Simulation summary

formula & symmetry & case & functional & result \\
\hline
CaIrPb2 & Cmcm & +2% biaxial strain in the (001) plane, other dimensions held & HSEsol & average DOS within approximately ±0.2 eV of the Fermi level 0.404 states/eV per atom; elastic strain energy 9.526 meV/atom; mean in-plane normal stress in the tension-positive convention 3.107 GPa \\
TiSc2Ge & Cmcm, No. 63 & - & AM05 & average DOS within approximately ±0.2 eV of the Fermi level 1.230 states/eV per atom; near-EF spin polarization -5.42 %; largest atomic spin magnetic moment 1.321 μB \\